* interstitial Si near the interface of HfO2/SiO2 on Si(001), 2.6 Å into the amorphous SiO2 from interface 1, the upper (001) face of Si against SiO2, bonded to 2 O at charge +2, bonded to 1 O + 2 Si at charge -2: HISS (remark: one site in one model; one charge is only metastable; includes a wider rearrangement of the stack; the defect moves or rebonds away from this site; not converged with the cell's size; the same calculation in HSE06 missed its lab check) transition level above valence band of Si (-1/-2) 1.80 eV
* reaction Ir(MeCp)(cod)* → Ir(cyclo[C(CH2)CHCHCHCH])(cod)* + H* on Ir(211) precovered with 7.7 CO per nm², 1.82 nm² cell, cod: 1,5-cyclooctadiene: r²SCAN+rVV10//rev-vdW-DF2 (remark: the same calculation in rev-vdW-DF2 missed its lab check on clean surfaces' barriers; it binds differently on the clean surface) energy of the transition state less that on the clean surface, both relative to the gas 3.34 eV
* unsaturated Si bond on an Si atom bonded to one Ge, one O and one Si near the interface of HfO$_2$/SiO$_2$ on Si$_{0.5}$Ge$_{0.5}$(001) with the in-plane lattice constant of Si, 0.4 Å into the Si0.5Ge0.5 from interface 4, the lower (001) face of Si0.5Ge0.5 against SiO2, total charge 0, reaction: Si• + H2 → Si-H + H: LC-ωPBE (remark: one path at one site in one model; the same calculation in HSE06 missed its lab check) reaction energy from separated reactants to separated products 0.77 eV
* monoclinic gallia, $\mathrm{Be_{Ga}}$-$\mathrm{H_{i}}$ associate, charge +1, spin 1/2, on the Ga site with 4 O at a mean 1.84 Å, about C1 symmetry, nucleus: Ga with 4 O at 1.82 to 1.87 Å, 3.36 Å from the atom with the most spin: PBEsol on HSE06 geometries (remark: the isotropic part lacks core polarization) isotropic ⁶⁹Ga hyperfine coupling a -28.3 MHz, axial ⁶⁹Ga hyperfine coupling b (A∥ = a + 2b) 0.74 MHz
* Ge-N bond-breaking reaction in wet etching of an oxidized germanium nitride surface (modeled as the cluster GeF$_3$-NH$_2$) by aqueous H$_3$PO$_4$, 3 further explicit waters, etchant at 1 mol/L, associative path: PBE0-D3(BJ)/SMD//B3LYP-D4 (remark: this method missed its lab check; the change with temperature is unreliable) log10 of the Eyring rate per bond in s⁻¹ (80 °C, 1 mol/L of etchant) -0.4, log10 of the Eyring rate per bond in s⁻¹ (160 °C, 1 mol/L of etchant) 2.1
* amorphous In-Ga-Zn-O (In:Ga:Zn = 2:1:2), Zn atom (bonded to 4 O; 2.90 Å from the defect) at an O vacancy holding one H (charge +1; as H on metal; the missing O was bonded to 2 In and 1 Zn; nearest metals In at 2.0 Å, Zn at 2.1 Å, In at 2.1 Å, Zn at 2.9 Å and Ga at 3.6 Å): HSE06 on r²SCAN geometries (remark: such values missed their lab check; a learned potential made the glass) quadrupole coupling C_Q of ⁶⁷Zn 14.6 MHz
* initially unpassivated, dimerized germanium (100) in the buckled p(2×2) structure, after adsorbing 7.8 chlorine atoms per nm², 1.28 nm² cell: HSE06//r²SCAN+rVV10 (remark: a rebuilt layer, which a real surface needn't reach; r2SCAN+rVV10 missed its lab check on level shifts) shift of the vacuum level from the unmodified surface (against the potential deep in the slab) 1.49 eV
* ZnInGaO4 in R3m, Mn on Ga's site, ordered model, neutral, 4 unpaired electrons, 1e20 defects/cm³, averaged over directions: r²SCAN + T-matrix and Boltzmann transport (remark: this method missed its lab check; leaves out scattering by the defect's spin or reorientation; the real, disordered material conducts heat much less well) lattice thermal conductivity at 300 K (with only the defect's mass change) 23.9 W/(m K), lattice thermal conductivity at 300 K (with only the defect's force-constant change) 23.1 W/(m K)
* polar orthorhombic (Pca21) HfO2 with C on 1.56% of the anion sites and compensating vacancies on 1.56% of the O sites, stress-free, Hf32CO62 cell: DFT (PBEsol) mean static permittivity (at fixed strain) 23.7, static permittivity along the long axis a (at fixed strain) 20.0, static permittivity along b (at fixed strain) 26.2, static permittivity along the polar axis c (at fixed strain) 24.8
* unpassivated Al(111) surface, reaction Ti(NMe2)3* → Ti(NMe2)2* + NMe2* (further dissociation; following Ti(NMe2)4 → Ti(NMe2)3* + NMe2*; the grafted Ti is bonded to three Al of the surface), 1.10 nm² cell: RPBE//r²SCAN+rVV10 (remark: not checked against measurements; a structure isn't fully relaxed) activation barrier 0.70 eV, reverse barrier 0.01 eV
* the reaction SiH2Cl2* → SiH2Cl* + Cl* on Si-terminated TaSi2(10-12) precovered with 6.5 I per nm², 1.53 nm² cell: optB88-vdW//rev-vdW-DF2 (remark: the same calculation in rev-vdW-DF2 missed its lab check on clean surfaces' barriers; the surface itself rearranges; an adsorbed state may be short-lived; the layer rearranges into a higher form than its reference, and a lower one may exist; the search may have missed a lower arrangement of the layer) reverse activation barrier from the separately adsorbed products 0.66 eV
* silicon–hydrogen bond cleavage by the OH⁻ ion in water for silicon modeled as a SiH(SiH$_3$)(OH)-H cluster, 3 further explicit waters, etchant at 1 mol/L, associative path: LC-ωPBE-D3(BJ)/SMD//B3LYP-D4 (remark: this method missed its lab check) Gibbs energy of the reactant complex relative to the separated reactants (25 °C) -6.5 kJ/mol, Gibbs energy of the first transition state relative to the separated reactants (Si-O forms, 25 °C) 43.8 kJ/mol, Gibbs energy of the first intermediate relative to the separated reactants (adduct, 25 °C) 19.0 kJ/mol, Gibbs energy of the second transition state relative to the separated reactants (Si-H breaks, 25 °C) 47.6 kJ/mol, Gibbs energy of the second intermediate relative to the separated reactants (with the bond broken and a new group on the center, 25 °C) 20.0 kJ/mol, Gibbs energy of the product complex relative to the separated reactants (25 °C) -76.9 kJ/mol
* Co(CH$_2$CHCH$_2$)(CO)$_3$ adsorbed on the Si-terminated CoSi$_2$(111) surface precovered with 16.1 Si atoms/nm², 1.49 nm² cell: r²SCAN+rVV10//rev-vdW-DF2 (remark: the same calculation in rev-vdW-DF2 missed its lab check on clean surfaces) adsorption energy (negative if bound) -1.22 eV
* one H atom captured in an O vacancy in a-InSnZnO_x (In:Sn:Zn = 4:1:1), charge -1, with H bonded to In at 1.80 Å, Zn at 2.04 Å, In at 2.30 Å, and 2.39 Å from the nearest O: r2SCAN meta-GGA (remark: a learned potential made the glass; this method's wavenumbers just missed their lab check) highest harmonic wavenumber of H 1558 cm-1, Bader charge of H -0.45 e
* antipolar orthorhombic (Pbca) ZrO2 with Mg on 3.12% of the cation sites and Ta on 6.25% of the cation sites, stress-free, one quasi-random Zr29Ta2MgO64 cell: DFT (PBEsol) (remark: not checked against measurements) energy relative to the polar Pca21 phase -10.8 meV per formula unit
* α-cristobalite SiO2(101) with 4.9 single silanols per nm², reaction Sn-O-H* + AlMe3 → Sn-O-AlMe2* + CH4 (next cycle's ligand exchange; following O-H* + SnCl4 → O-SnCl3* + HCl and then O-SnCl3* + H2O → O-SnCl2(OH)* + HCl and then O-SnCl2(OH)* + H2O → O-SnCl(OH)2* + HCl and then O-SnCl(OH)2* + H2O → O-Sn(OH)3* + HCl; the grafted Sn is bonded to one O and one OH of the surface), 1.63 nm² cell: HSE06-D3(BJ)//r²SCAN+rVV10 (remark: r2SCAN+rVV10 missed its lab check on barriers; the starting surface has a lower form) activation barrier (from the adsorbed state) 0.61 eV, transition-state energy (relative to the separated reactants) -0.75 eV, reverse barrier (from the adsorbed products) 1.89 eV
* atomic O adsorbed on Ru(10-15) precovered with 0.6 cymene per nm², 1.69 nm² cell, cymene: p-cymene: r²SCAN+rVV10//rev-vdW-DF2 (remark: the same calculation in rev-vdW-DF2 missed its lab check on clean surfaces; the search may have missed a lower arrangement of the layer; the clean surface's cell may differ in width) change in adsorption energy from the clean surface (positive if weaker) 0.02 eV
* aqueous cleavage of the Si-Si bond of Si(OH)$_3$-Si(OH)$_3$ (a cluster model of silicon) by water, 3 further explicit waters, in pure water, an alternative to the lowest path found, associative path: r²SCAN-D4/SMD//B3LYP-D4 (remark: this method missed its lab check) Gibbs energy barrier at 25 °C (largest rise from the reactants or any minimum reached first) 113.7 kJ/mol
* amorphous Ga-Zn oxide (Ga:Zn = 1:2), Ga atom (bonded to 4 O; 3.35 Å from the defect) at an O vacancy holding one H (charge +1; as H on metal; the missing O was bonded to 1 Ga and 3 Zn; nearest metals Ga at 1.8 Å, Zn at 2.0 Å, Zn at 2.3 Å, Zn at 3.1 Å and Ga at 3.4 Å): HSE06 on r²SCAN geometries (remark: such values missed their lab check; a learned potential made the glass; includes a lasting rearrangement of the glass) quadrupole coupling C_Q of ⁷¹Ga 16.4 MHz
* alpha-quartz germanium oxide in P3$_1$21, #152, $\mathrm{F_{O}}$-$\mathrm{v_{Ge}}$ associate, charge 0, spin 1/2, about C1 symmetry, nucleus: O with 2 Ge at 1.74 to 1.75 Å, 2.88 Å from the atom with the most spin: PBEsol on HSE06 geometries isotropic ¹⁷O hyperfine coupling a -7.33 MHz, axial ¹⁷O hyperfine coupling b (A∥ = a + 2b) -3.06 MHz, quadrupole coupling eQVzz/h of ¹⁷O -7.33 MHz, net spin on the atom (in its Voronoi cell) 0.018 electrons
* O-doped Au Σ5 (310)[001] symmetric tilt grain boundary (fcc), most stable interstitial site, one solute atom per 0.54 nm²: r2SCAN meta-GGA (remark: this method missed its lab check; may depend strongly on the coverage) segregation energy from an interstitial site in bulk Au (negative if bound) -0.59 eV
* cubic perovskite strontium titanium oxide, $\mathrm{Na_{Ti}}$, with the pure elements as reservoirs: HSE06 hybrid DFT (remark: a hybrid suits this metal reservoir poorly; not checked against measurements) formation energy with Fermi level at valence band top (charge +1) 9.53 eV
* Ru(cod)(CO)$_2$ + SiH$_2$Cl$_2$ → RuH(SiHCl$_2$)(cod)(CO)$_2$ (gas phase, oxidative addition), cod: 1,5-cyclooctadiene: transition-state theory with Eckart tunneling on PW6B95-D3(BJ)//ωB97X-D3(BJ) (remark: the same calculation in ωB97M-V missed its lab check on rates; overstated, as the saddle lies below the reactants; may be far slower at low pressure) log10 of the rate constant in cm³ molecule⁻¹ s⁻¹ (100 °C, high-pressure limit) -12.2, log10 of the rate constant in cm³ molecule⁻¹ s⁻¹ (200 °C, high-pressure limit) -12.9, log10 of the rate constant in cm³ molecule⁻¹ s⁻¹ (300 °C, high-pressure limit) -13.3, log10 of the rate constant in cm³ molecule⁻¹ s⁻¹ (400 °C, high-pressure limit) -13.6
* a shorted capacitor of polar (Pca21) Hf0.5Zr0.5O2 (001) between Ti-ended TiN(111) electrodes, 8 cation planes thick, ordered alloy, rock-salt TiN strained to fit the film, abrupt single-domain model, polarization counted from cubic fluorite, with 1/6 O added for each outermost cation at its top interface, polarized toward the top interface: TASK on r²SCAN+rVV10 geometries (remark: not checked against measurements; sensitive to spin) out-of-plane electric field in the film (negative if it opposes the polarization) -1.6 MV/cm